Calculated properties

With harmonic transition-state theory on optB88-vdW//rev-vdW-DF2, we obtain for HCHO* → CH<sub>2</sub>* + O* on C49 TiSi<sub>2</sub>(021) (Si-terminated, a < c < b setting) (remark: the same calculation in rev-vdW-DF2 missed its lab check on barriers) a log10 of the backward rate constant in s⁻¹ (300 °C, per site at unit coverages) of -2.7 and a log10 of the reaction probability per collision from the gas (300 °C) of 0.0.
Calculations on the reaction Ru(cod)(CO)3* → Ru(cod)(CO)2* + CO* on Ru(0001) (cod: 1,5-cyclooctadiene) with harmonic transition-state theory on RPBE//rev-vdW-DF2 (remark: the saddle is mainly another motion than the bond's breaking) yield a log10 of the backward rate constant in s⁻¹ (300 °C, per site at unit coverages) of 5.0 and a log10 of the reaction probability per collision from the gas (300 °C) of 0.0.
Calculations on the formation of MoO<sub>2</sub>Cl<sub>2</sub>* and NH<sub>3</sub>* from MoO<sub>2</sub>(NH<sub>3</sub>)Cl<sub>2</sub>* on the Mo/N-terminated (001) facet of β-phase Mo<sub>2</sub>N with harmonic transition-state theory on RPBE//rev-vdW-DF2 (remark: the program warned about an electronic state; a lower minimum than the products' lies just after the saddle) yield a log10 of the backward rate constant in s⁻¹ (300 °C, per site at unit coverages) of 7.4.
Calculations on the surface reaction Al(CH<sub>3</sub>)Cl<sub>2</sub>_ads → Al(CH<sub>3</sub>)Cl_ads + Cl_ads on single-crystal Mo(110) with harmonic transition-state theory on RPBE//rev-vdW-DF2 (remark: a pose with a barely broken bond is lower; no saddle, as the path falls straight to the products; a reactant or product has no intact minimum; further bonds break past the saddle) yield a log10 of the backward rate constant in s⁻¹ (300 °C, per site at unit coverages) of 11.5.
With harmonic transition-state theory on r2SCAN+rVV10//rev-vdW-DF2, we obtain for the reaction MoI4* + Si* → MoI3* + SiI* on Si-terminated tetragonal MoSi2(112) (remark: the same calculation in rev-vdW-DF2 missed its lab check on barriers; the surface itself rearranges; a lower path, on which other bonds change too, may exist) a log10 of the backward rate constant in s⁻¹ (300 °C, per site at unit coverages) of -10.5.
Calculations on Ir(111): AlH<sub>2</sub>(N(CH<sub>3</sub>)<sub>3</sub>)* -> AlH(N(CH<sub>3</sub>)<sub>3</sub>)* + H* with harmonic transition-state theory on RPBE//rev-vdW-DF2 (remark: a bond is so stretched that an adsorbate may be little more than its pieces) yield a log10 of the backward rate constant in s⁻¹ (300 °C, per site at unit coverages) of 11.9.
Calculations on Al(CH<sub>3</sub>)<sub>2</sub>ClI(a) + Cu(a) → Al(CH<sub>3</sub>)ClI(a) + Cu(CH<sub>3</sub>)(a) on θ-CuAl<sub>2</sub>(001) (Al-terminated) with harmonic transition-state theory on RPBE//rev-vdW-DF2 (remark: the path may rise further; a lower minimum than the products' lies just after the saddle; only an estimate, as no saddle converged) yield a log10 of the backward rate constant in s⁻¹ (300 °C, per site at unit coverages) of 5.2.
Calculations on the reaction Sc(Me-amd)Cp2* → Sc(CH3NC(CH3)NCH2)Cp2* + H* on Al/Sc-terminated Al3Sc(111) (Me-amd: N,N'-dimethylacetamidinate) with harmonic transition-state theory on RPBE//rev-vdW-DF2 yield a log10 of the backward rate constant in s⁻¹ (300 °C, per site at unit coverages) of 4.5 and a log10 of the reaction probability per collision from the gas (300 °C) of -17.8.